r2SCAN+U+rVV10 run on Mn4Ti7O16 (P-1) finished: density = 4.27 g/cm³, energy above competing phases = 28 meV/atom
r2SCAN0 run on K3AcBr6 (R-3) finished: formation energy = -2.21 eV/atom
r2SCAN+U run on V₂O₃F (Imma) finished: density = 4.45 g/cm³ [lab value: V2O3F (rutile, P42/mnm): density 4.57 g/cm³ (X-ray density, X-ray cell)]
r2SCAN+U run on Na₃Fe₆O₁₀ (Cm) finished: density = 4.44 g/cm³, energy above competing phases = 77 meV/atom, states at Fermi level = 0.24 per eV per atom
DFT (r2SCAN) run on CsRuO₃ (Pmmn) finished: volume = 18.0 Å³/atom
DFT (r2SCAN) run on SeOBr2 (P-1) finished: magnetic moment = 0.00 μB/atom
DFT (PBE) run on β-Zr₂N₂S finished: magnetic moment = 0.00 μB/atom
HSEsol run on I-copper tungsten sulfide (I-42m) finished: magnetic moment = 0.00 μB/atom